First-principles data

According to r2SCAN + a Boltzmann size-effect model, CaNiIn4 (Cmcm, orthorhombic) (single-crystalline, (110) top surface, I ∥ [001], specularity parameter p = 0 at all surfaces) (remark: not checked against measurements; its bulk resistivity comes from a calculation that missed its lab check) has a film resistivity ρ at t = 5 nm, T = 295 K of 34.9 uOhm cm, a film resistivity ρ at t = 10 nm, T = 295 K of 25.6 uOhm cm and a film resistivity ρ at t = 20 nm, T = 295 K of 20.3 uOhm cm.
According to r2SCAN + a Boltzmann size-effect model, Nb3B4 (Immm, orthorhombic) (single-crystalline, (110) top surface, I ∥ [1-10], specularity parameter p = 0 at all surfaces) (remark: not checked against measurements; its bulk resistivity comes from a calculation that missed its lab check) has a film resistivity ρ at t = 5 nm, T = 295 K of 16.7 uOhm cm, a film resistivity ρ at t = 10 nm, T = 295 K of 12.9 uOhm cm and a film resistivity ρ at t = 20 nm, T = 295 K of 11.0 uOhm cm.